Computed values

Formula	Symmetry	Case	Method	Remark	Surface energy γ [J/m2]
(2 1 0)-oriented FeSi-type ZrSb surface	-	-	r2SCAN meta-GGA	-	1.24
(0 1 0)-oriented SrInAlTe4 surface	I222, #23	-	r2SCAN meta-GGA	-	0.17
A15 Nb3Pt	Pm-3n	(310) surface	DFT (PBEsol)	-	2.76
(10-14)-oriented rhombohedral Ba2BiSbO6 surface	-	-	r²SCAN+rVV10	-	0.90
Cs2PdC2	P-3m1	(10-10) surface	r2SCAN meta-GGA	-	0.21
(1 0 0)-oriented Ba11Sr4CdO16 surface	I4/mmm, #139	-	r2SCAN meta-GGA	-	0.41
P4O3S6	P21/m	(001) surface	r²SCAN+rVV10	-	0.10
Ca2Au2Bi	Cmmm	(010) surface	r²SCAN+rVV10	-	0.82
(0 0 1)-oriented Cu2HgSnTeSe3 surface	Cm, #8	-	r2SCAN meta-GGA	-	0.27
(0 1 1)-oriented ZrAsSe surface	Immm, #71	-	r2SCAN meta-GGA	-	0.48
(11-22)-oriented CoCuSb2 surface	P-3m1, #164	-	r2SCAN meta-GGA	-	0.91
(0 0 1)-oriented Nb3V5 surface	Cmmm, #65	-	r2SCAN meta-GGA	-	2.07
(0 0 1)-oriented ZnSiBi2 surface	I-42d, #122	-	r2SCAN meta-GGA	-	0.52
W5Si3	I4/mcm	(111) surface	DFT-LDA	-	2.83
Co13Ir2	P-1	(212) surface	r2SCAN meta-GGA	-	2.28
(0 0 1)-oriented HfNiBi surface	Pmma, #51	without spin polarization	r2SCAN meta-GGA	-	0.08
(0 1 0)-oriented RuIr3O8 surface	Immm, #71	-	r2SCAN meta-GGA	-	1.69
(1 0 -2)-oriented Cs2AsTe3 surface	P21/c, #14	-	r²SCAN+rVV10	-	0.27
As2SeS2	R-3m	(0001) surface	r²SCAN+rVV10	-	0.16
Ba6Al2O8(O2)	I4/m, #87	(3 0 1)-oriented surface	r2SCAN meta-GGA	-	0.62
(1 1 1)-oriented HfRh3B surface	Pm-3m, #221	-	DFT (PBEsol)	-	2.39
(10-10)-oriented La5Sb3 surface	P63/mcm, #193	-	r2SCAN meta-GGA	-	0.79
(0 0 1)-oriented Au3Sb(NO2)4(NO3)16 surface	P-1, #2	-	r²SCAN+rVV10	may be polar	0.34
(0 0 1)-oriented HoAgTe2 surface	P-421m, #113	-	r²SCAN+rVV10	-	0.51